alpha-quartz silicon(IV) oxide in No. 154, gallium–nitrogen complex (Ga_Si–N_O), charge -1, C1 symmetry, local vibrational mode: the only one, mainly a stretch of Si-N, in a phonon gap by DFT-r2SCAN (remark: its lab check passed, but had no case like this) → vibrational frequency in the harmonic approximation 991 1/cm, harmonic wavenumber after ¹⁴N → ¹⁵N isotopic substitution at the defect N atom 970 1/cm, ω_harm (²⁸Si → ³⁰Si at one Si 1.69 Å from defect N) 983 1/cm
(110)-oriented silicon with hydrogen surface termination outside the reaction site, band of the antisymmetric deformation of CH3 bonded to Si (2 modes per cell) at the reacting site before the step SiH2CH3* → SiH* + CH4(g) (at two bonded surface atoms (Si-SiH2CH3 and Si-H)), lateral cell size 1.3 nm² by DFT-PBEsol → intensity-weighted mean harmonic frequency 1378 1/cm
β-Si3N4(0001) with 6.0 NH2 and 6.0 NH per nm², band of the symmetric N-H stretch of weakly hydrogen-bonded NH2 bonded to Si (3 modes per cell) at the reacting site after the step N-H* + SiMe3(NMe2) → N-SiMe2(NMe2)* + CH4, 1.5 nm² cell by DFT-PBEsol (remark: such values missed their lab check in r2SCAN+rVV10; the product may have lower forms) → intensity-weighted mean harmonic frequency 3363 1/cm
aminated monoclinic HfO2(001), with 3.8 bridging NH2 and 3.8 bridging OH per nm², band of the bend of OH bonded to two Hf (the higher in wavenumber of 2 such; 4 modes per cell), 1.1 nm² cell by r2SCAN+rVV10 (remark: such values missed their lab check in r2SCAN+rVV10) → intensity-weighted mean harmonic frequency 1215 1/cm, harmonic frequency ω of the deuterated analog (D for H) 876 1/cm